{"compound": "LiScO2", "space_group": "#141", "system": "magnesium incorporated on the lithium sublattice, defect formation energy minimized over growth conditions", "method": "r2SCAN with HSE06 band edges", "remark": "further charges may be stable", "defect formation energy with E_F halfway between the VBM and CBM [eV]": -1.45}
{"compound": "Cd3BeS4", "space_group": "I-42m", "system": "Li on Be's site, in the growth that favours it most", "method": "r2SCAN with HSE06 band edges", "defect formation energy with E_F halfway between the VBM and CBM [eV]": 0.32}
{"compound": "YAuS2", "space_group": "#166", "system": "phosphorus incorporated on the sulfur sublattice, defect formation energy minimized over growth conditions", "method": "r2SCAN+rVV10 with HSE06 band edges", "defect formation energy with E_F halfway between the VBM and CBM [eV]": 2.96}
{"compound": "Ruddlesden-Popper SrLa2Al2O7", "space_group": "#139", "system": "zirconium incorporated on the lanthanum sublattice, defect formation energy minimized over growth conditions", "method": "r2SCAN with HSE06 band edges", "remark": "further charges may be stable", "defect formation energy with E_F halfway between the VBM and CBM [eV]": -0.08}
{"compound": "MoSeS", "space_group": "#164", "system": "sulfur interstitial, defect formation energy minimized over growth conditions", "method": "r2SCAN+rVV10 with HSE06 band edges", "remark": "further charges may be stable", "defect formation energy with E_F halfway between the VBM and CBM [eV]": 3.11}
{"compound": "β-Ga2O3", "system": "gold interstitial, defect formation energy minimized over growth conditions", "method": "r2SCAN with HSE06 band edges", "remark": "further charges may be stable", "defect formation energy with E_F halfway between the VBM and CBM [eV]": 4.28}
{"compound": "Al4CO4", "space_group": "#36", "system": "fluorine incorporated on the oxygen sublattice, 4a site at x = 0, y = 0.44, z = 0.7, growth conditions giving the lowest defect formation energy", "method": "r2SCAN with HSE06 band edges", "defect formation energy with E_F halfway between the VBM and CBM [eV]": 0.22}
{"compound": "Tl2GeSe3", "space_group": "#2", "system": "nitrogen incorporated on the selenium sublattice, 2i site at (0.22, 0.97, 0.49), under the growth conditions most favorable for the defect", "method": "r2SCAN+rVV10 with HSE06 band edges", "remark": "further charges may be stable", "defect formation energy with E_F halfway between the VBM and CBM [eV]": 2.31}
{"compound": "delafossite CuRhO2", "system": "rhodium interstitial, defect formation energy minimized over growth conditions", "method": "r2SCAN with HSE06 band edges", "defect formation energy with E_F halfway between the VBM and CBM [eV]": 3.58}
{"compound": "Pb5O4(SO4)", "space_group": "#14", "system": "hydrogen interstitial, defect formation energy minimized over growth conditions", "method": "r2SCAN with HSE06 band edges", "remark": "further charges may be stable", "defect formation energy with E_F halfway between the VBM and CBM [eV]": 0.24}
{"compound": "ordered CdSe0.25S0.75", "space_group": "#160", "system": "antisite sulfur on the cadmium sublattice, 3a site at x = 0, y = 0, z = 0.5, growth conditions giving the lowest defect formation energy", "method": "r2SCAN+rVV10 with HSE06 band edges", "remark": "further charges may be stable", "defect formation energy with E_F halfway between the VBM and CBM [eV]": 2.27}
{"compound": "MgAgAs-type ScAuSn", "system": "gold interstitial, defect formation energy minimized over growth conditions", "method": "r2SCAN with HSE06 band edges", "defect formation energy with E_F halfway between the VBM and CBM [eV]": 1.20}
{"compound": "BaLa2Sc2O7", "space_group": "#136", "system": "antisite lanthanum on the scandium sublattice, defect formation energy minimized over growth conditions", "method": "r2SCAN with HSE06 band edges", "defect formation energy with E_F halfway between the VBM and CBM [eV]": 1.49}
{"compound": "Cu2MgSiTeSe3", "space_group": "#8", "system": "nitrogen incorporated on the selenium sublattice, 2a site at x = 0.89, y = 0, z = 0.74, growth conditions giving the lowest defect formation energy", "method": "r2SCAN with HSE06 band edges", "remark": "further charges may be stable", "defect formation energy with E_F halfway between the VBM and CBM [eV]": 2.30}
{"compound": "PtGeSe", "space_group": "#29", "system": "oxygen incorporated on the selenium sublattice, defect formation energy minimized over growth conditions", "method": "r2SCAN with HSE06 band edges", "defect formation energy with E_F halfway between the VBM and CBM [eV]": 1.56}
{"compound": "TaON", "space_group": "#12", "system": "hydrogen interstitial, defect formation energy minimized over growth conditions", "method": "r2SCAN with HSE06 band edges", "defect formation energy with E_F halfway between the VBM and CBM [eV]": 0.39}